Calculated properties

## SnO (space group Pmn21), holes
r2SCAN+SOC results
Seebeck coefficient at 900 K (doping 1e+18 per cm³): 683 μV/K
Seebeck coefficient at 900 K (doping 1e+19 per cm³): 485 μV/K
Seebeck coefficient at 900 K (doping 1e+20 per cm³): 290 μV/K
Seebeck coefficient at 900 K (doping 1e+21 per cm³): 126 μV/K

## Ge1 In2 Se1 (space group I-42d), free holes
HSE06+SOC results
Seebeck coefficient at 900 K (doping 1e+18 per cm³): -125 μV/K
Seebeck coefficient at 900 K (doping 1e+19 per cm³): 393 μV/K
Seebeck coefficient at 900 K (doping 1e+20 per cm³): 320 μV/K
Seebeck coefficient at 900 K (doping 1e+21 per cm³): 142 μV/K

## As2 Mg1 Zn2 (space group P-3m1), conduction electrons
r2SCAN+SOC results
remark: The undoped crystal's own electrons and holes change the coefficient by 10 μV/K or more up to 10¹⁸ per cm³ at 600 K and up to 10¹⁹ at 900 K, and the second set's often at heavier doping and lower temperature too. Those values hang on the gap, and on giving electrons and holes the same relaxation time. r2SCAN usually makes a gap too narrow. HSE06 gives these bands a gap of 0.58 eV
Seebeck coefficient at 900 K (doping 1e+18 per cm³): -240 μV/K
Seebeck coefficient at 900 K (doping 1e+19 per cm³): -306 μV/K
Seebeck coefficient at 900 K (doping 1e+20 per cm³): -211 μV/K
Seebeck coefficient at 900 K (doping 1e+21 per cm³): -83 μV/K

## O6 Rb1 Sc1 Se2 (space group P6_3mc), free holes
r2SCAN+SOC results
Seebeck coefficient at 900 K (doping 1e+18 per cm³): 789 μV/K
Seebeck coefficient at 900 K (doping 1e+19 per cm³): 591 μV/K
Seebeck coefficient at 900 K (doping 1e+20 per cm³): 392 μV/K
Seebeck coefficient at 900 K (doping 1e+21 per cm³): 197 μV/K

## F8 Sr1 Y2 (space group C2/m), free holes
r2SCAN+SOC results
remark: The holes are so heavy that they may hop rather than move in bands, which the calculation assumes
Seebeck coefficient at 900 K (doping 1e+18 per cm³): 866 μV/K
Seebeck coefficient at 900 K (doping 1e+19 per cm³): 668 μV/K
Seebeck coefficient at 900 K (doping 1e+20 per cm³): 470 μV/K
Seebeck coefficient at 900 K (doping 1e+21 per cm³): 274 μV/K

## Ca3Rh(CN)3 (space group P63/m), electrons
HSE06+SOC results
Seebeck coefficient at 900 K (doping 1e+18 per cm³): -605 μV/K
Seebeck coefficient at 900 K (doping 1e+19 per cm³): -414 μV/K
Seebeck coefficient at 900 K (doping 1e+20 per cm³): -223 μV/K
Seebeck coefficient at 900 K (doping 1e+21 per cm³): -76 μV/K

## HgZn3S4 (space group Pmn21), holes
r2SCAN+SOC results
Seebeck coefficient at 900 K (doping 1e+18 per cm³): 718 μV/K
Seebeck coefficient at 900 K (doping 1e+19 per cm³): 520 μV/K
Seebeck coefficient at 900 K (doping 1e+20 per cm³): 326 μV/K
Seebeck coefficient at 900 K (doping 1e+21 per cm³): 150 μV/K

## Ge1 O3 Sn1 (space group R-3), free holes
HSE06+SOC results
Seebeck coefficient at 900 K (doping 1e+18 per cm³): 552 μV/K
Seebeck coefficient at 900 K (doping 1e+19 per cm³): 356 μV/K
Seebeck coefficient at 900 K (doping 1e+20 per cm³): 173 μV/K

## Ag3 F7 Si1 (space group Cm), free holes
r2SCAN+SOC results
remark: The undoped crystal's own electrons and holes change the coefficient by 10 μV/K or more up to 10¹⁸ per cm³ at 900 K, and the second set's often at heavier doping and lower temperature too. Those values hang on the gap, and on giving electrons and holes the same relaxation time. r2SCAN usually makes a gap too narrow. HSE06 gives these bands a gap of 2.96 eV; The holes are so heavy that they may hop rather than move in bands, which the calculation assumes
Seebeck coefficient at 900 K (doping 1e+18 per cm³): 825 μV/K
Seebeck coefficient at 900 K (doping 1e+19 per cm³): 637 μV/K
Seebeck coefficient at 900 K (doping 1e+20 per cm³): 439 μV/K
Seebeck coefficient at 900 K (doping 1e+21 per cm³): 240 μV/K

## CTGS (CTGS), free holes
HSE06+SOC results
remark: The holes are so heavy that they may hop rather than move in bands, which the calculation assumes
Seebeck coefficient at 900 K (doping 1e+18 per cm³): 878 μV/K
Seebeck coefficient at 900 K (doping 1e+19 per cm³): 679 μV/K
Seebeck coefficient at 900 K (doping 1e+20 per cm³): 481 μV/K
Seebeck coefficient at 900 K (doping 1e+21 per cm³): 282 μV/K

## Cl3 Rb1 Sr1 (space group Pnma), conduction electrons
r2SCAN+SOC results
Seebeck coefficient at 900 K (doping 1e+18 per cm³): -528 μV/K
Seebeck coefficient at 900 K (doping 1e+19 per cm³): -331 μV/K
Seebeck coefficient at 900 K (doping 1e+20 per cm³): -151 μV/K

## C9H9Br2CuN2 (space group C2/m), electrons
HSE06+SOC results
remark: The electrons are so heavy that they may hop rather than move in bands, which the calculation assumes
Seebeck coefficient at 900 K (doping 1e+18 per cm³): -606 μV/K
Seebeck coefficient at 900 K (doping 1e+19 per cm³): -572 μV/K
Seebeck coefficient at 900 K (doping 1e+20 per cm³): -377 μV/K
Seebeck coefficient at 900 K (doping 1e+21 per cm³): -172 μV/K

## Ba1 Dy2 O5 Pd1 (space group P4/mbm), conduction electrons
r2SCAN+SOC results
Seebeck coefficient at 900 K (doping 1e+18 per cm³): -817 μV/K
Seebeck coefficient at 900 K (doping 1e+19 per cm³): -618 μV/K
Seebeck coefficient at 900 K (doping 1e+20 per cm³): -420 μV/K
Seebeck coefficient at 900 K (doping 1e+21 per cm³): -218 μV/K

## As3 Cs1 O8 (space group C2/c), free holes
r2SCAN+SOC results
Seebeck coefficient at 900 K (doping 1e+18 per cm³): 746 μV/K
Seebeck coefficient at 900 K (doping 1e+19 per cm³): 547 μV/K
Seebeck coefficient at 900 K (doping 1e+20 per cm³): 349 μV/K
Seebeck coefficient at 900 K (doping 1e+21 per cm³): 151 μV/K

## SrS2O7 (space group P-1), electrons
r2SCAN+SOC results
Seebeck coefficient at 900 K (doping 1e+18 per cm³): -579 μV/K
Seebeck coefficient at 900 K (doping 1e+19 per cm³): -382 μV/K
Seebeck coefficient at 900 K (doping 1e+20 per cm³): -193 μV/K
Seebeck coefficient at 900 K (doping 1e+21 per cm³): -45 μV/K

## Mg1 P1 S1 Se2 (space group C2/m), conduction electrons
r2SCAN+SOC results
Seebeck coefficient at 900 K (doping 1e+18 per cm³): -717 μV/K
Seebeck coefficient at 900 K (doping 1e+19 per cm³): -519 μV/K
Seebeck coefficient at 900 K (doping 1e+20 per cm³): -322 μV/K
Seebeck coefficient at 900 K (doping 1e+21 per cm³): -135 μV/K

## Ir6Sn5B2 (space group P-62m), holes
r2SCAN+SOC results
remark: The undoped crystal's own electrons and holes change the coefficient by 10 μV/K or more up to 10²¹ per cm³ at 300 K, up to 10²¹ at 600 K and up to 10²¹ at 900 K, and the second set's often at heavier doping and lower temperature too. Those values, of which some even have their sign reversed, hang on the overlap, and on giving electrons and holes the same relaxation time. r2SCAN can close a real gap. HSE06 gives these bands no gap
Seebeck coefficient at 900 K (doping 1e+18 per cm³): 6 μV/K
Seebeck coefficient at 900 K (doping 1e+19 per cm³): 6 μV/K
Seebeck coefficient at 900 K (doping 1e+20 per cm³): 6 μV/K
Seebeck coefficient at 900 K (doping 1e+21 per cm³): 12 μV/K

## CdC2O2N2H6I2 (space group P-1), free holes
HSE06+SOC results
Seebeck coefficient at 900 K (doping 1e+18 per cm³): 701 μV/K
Seebeck coefficient at 900 K (doping 1e+19 per cm³): 502 μV/K
Seebeck coefficient at 900 K (doping 1e+20 per cm³): 302 μV/K
Seebeck coefficient at 900 K (doping 1e+21 per cm³): 92 μV/K

## lead zirconate (PbZrO3) (space group R-3c), free holes
r2SCAN+SOC results
Seebeck coefficient at 900 K (doping 1e+18 per cm³): 728 μV/K
Seebeck coefficient at 900 K (doping 1e+19 per cm³): 530 μV/K
Seebeck coefficient at 900 K (doping 1e+20 per cm³): 334 μV/K
Seebeck coefficient at 900 K (doping 1e+21 per cm³): 155 μV/K

## Ba1 Ca1 Ge1 S4 (space group P2_1/m), free holes
HSE06+SOC results
Seebeck coefficient at 900 K (doping 1e+18 per cm³): 694 μV/K
Seebeck coefficient at 900 K (doping 1e+19 per cm³): 496 μV/K
Seebeck coefficient at 900 K (doping 1e+20 per cm³): 299 μV/K
Seebeck coefficient at 900 K (doping 1e+21 per cm³): 113 μV/K

## Mg1 Te4 Zn3 (space group I-42m), free holes
HSE06+SOC results
Seebeck coefficient at 900 K (doping 1e+18 per cm³): 627 μV/K
Seebeck coefficient at 900 K (doping 1e+19 per cm³): 430 μV/K
Seebeck coefficient at 900 K (doping 1e+20 per cm³): 239 μV/K
Seebeck coefficient at 900 K (doping 1e+21 per cm³): 92 μV/K

## Hf3 Lu4 O12 (space group P-1), conduction electrons
r2SCAN+SOC results
Seebeck coefficient at 900 K (doping 1e+18 per cm³): -732 μV/K
Seebeck coefficient at 900 K (doping 1e+19 per cm³): -534 μV/K
Seebeck coefficient at 900 K (doping 1e+20 per cm³): -336 μV/K
Seebeck coefficient at 900 K (doping 1e+21 per cm³): -142 μV/K

## Nb2 S9 (space group P-1), free holes
HSE06+SOC results
Seebeck coefficient at 900 K (doping 1e+18 per cm³): 717 μV/K
Seebeck coefficient at 900 K (doping 1e+19 per cm³): 519 μV/K
Seebeck coefficient at 900 K (doping 1e+20 per cm³): 320 μV/K
Seebeck coefficient at 900 K (doping 1e+21 per cm³): 120 μV/K

## Mg6 O8 Zr1 (space group Fm-3m), conduction electrons
r2SCAN+SOC results
Seebeck coefficient at 900 K (doping 1e+18 per cm³): -583 μV/K
Seebeck coefficient at 900 K (doping 1e+19 per cm³): -389 μV/K
Seebeck coefficient at 900 K (doping 1e+20 per cm³): -224 μV/K
Seebeck coefficient at 900 K (doping 1e+21 per cm³): -158 μV/K

## SrSn4Te5 (space group Immm), electrons
r2SCAN+SOC results
remark: The undoped crystal's own electrons and holes change the coefficient by 10 μV/K or more up to 10¹⁸ per cm³ at 600 K and up to 10¹⁹ at 900 K, and the second set's often at heavier doping and lower temperature too. Those values hang on the gap, and on giving electrons and holes the same relaxation time. r2SCAN usually makes a gap too narrow. HSE06 gives these bands a gap of 0.48 eV
Seebeck coefficient at 900 K (doping 1e+18 per cm³): -43 μV/K
Seebeck coefficient at 900 K (doping 1e+19 per cm³): -296 μV/K
Seebeck coefficient at 900 K (doping 1e+20 per cm³): -248 μV/K
Seebeck coefficient at 900 K (doping 1e+21 per cm³): -127 μV/K

## lithium indium diphosphate (LiInP2O7) (space group P2_1), conduction electrons
r2SCAN+SOC results
Seebeck coefficient at 900 K (doping 1e+18 per cm³): -560 μV/K
Seebeck coefficient at 900 K (doping 1e+19 per cm³): -363 μV/K
Seebeck coefficient at 900 K (doping 1e+20 per cm³): -178 μV/K

## rhodium(III) oxide(II), conduction electrons
r2SCAN+SOC results
remark: The undoped crystal's own electrons and holes change the coefficient by 10 μV/K or more up to 10¹⁹ per cm³ at 900 K, and the second set's often at heavier doping and lower temperature too. Those values hang on the gap, and on giving electrons and holes the same relaxation time. r2SCAN usually makes a gap too narrow. HSE06 gives these bands a gap of 2.53 eV
Seebeck coefficient at 900 K (doping 1e+18 per cm³): -430 μV/K
Seebeck coefficient at 900 K (doping 1e+19 per cm³): -552 μV/K
Seebeck coefficient at 900 K (doping 1e+20 per cm³): -382 μV/K
Seebeck coefficient at 900 K (doping 1e+21 per cm³): -196 μV/K

## Mo3 S4 Te2 (space group P3m1), conduction electrons
r2SCAN+SOC results
remark: The undoped crystal's own electrons and holes change the coefficient by 10 μV/K or more up to 10²⁰ per cm³ at 300 K, up to 10²⁰ at 600 K and up to 10²¹ at 900 K, and the second set's often at heavier doping and lower temperature too. Those values, of which some even have their sign reversed, hang on the overlap, and on giving electrons and holes the same relaxation time. r2SCAN can close a real gap. HSE06 gives these bands no gap
Seebeck coefficient at 900 K (doping 1e+18 per cm³): -9 μV/K
Seebeck coefficient at 900 K (doping 1e+19 per cm³): -10 μV/K
Seebeck coefficient at 900 K (doping 1e+20 per cm³): -18 μV/K
Seebeck coefficient at 900 K (doping 1e+21 per cm³): -54 μV/K

## scheelite-type CaMoO4 (space group I41/a), electrons
HSE06+SOC results
Seebeck coefficient at 900 K (doping 1e+18 per cm³): -767 μV/K
Seebeck coefficient at 900 K (doping 1e+19 per cm³): -569 μV/K
Seebeck coefficient at 900 K (doping 1e+20 per cm³): -371 μV/K
Seebeck coefficient at 900 K (doping 1e+21 per cm³): -182 μV/K

## K2GeSe3 (space group P-1), electrons
r2SCAN+SOC results
Seebeck coefficient at 900 K (doping 1e+18 per cm³): -695 μV/K
Seebeck coefficient at 900 K (doping 1e+19 per cm³): -497 μV/K
Seebeck coefficient at 900 K (doping 1e+20 per cm³): -299 μV/K
Seebeck coefficient at 900 K (doping 1e+21 per cm³): -104 μV/K

## Ru3 Sn2 Ta2 (space group R3m), conduction electrons
r2SCAN+SOC results
remark: The undoped crystal's own electrons and holes change the coefficient by 10 μV/K or more up to 10¹⁸ per cm³ at 600 K and up to 10¹⁹ at 900 K, and the second set's often at heavier doping and lower temperature too. Those values hang on the gap, and on giving electrons and holes the same relaxation time. HSE06 gives these bands a gap of 0.84 eV
Seebeck coefficient at 900 K (doping 1e+18 per cm³): -38 μV/K
Seebeck coefficient at 900 K (doping 1e+19 per cm³): -194 μV/K
Seebeck coefficient at 900 K (doping 1e+20 per cm³): -239 μV/K
Seebeck coefficient at 900 K (doping 1e+21 per cm³): -105 μV/K

## Na2PtO2 (space group Immm), electrons
r2SCAN+SOC results
Seebeck coefficient at 900 K (doping 1e+18 per cm³): -790 μV/K
Seebeck coefficient at 900 K (doping 1e+19 per cm³): -592 μV/K
Seebeck coefficient at 900 K (doping 1e+20 per cm³): -395 μV/K
Seebeck coefficient at 900 K (doping 1e+21 per cm³): -206 μV/K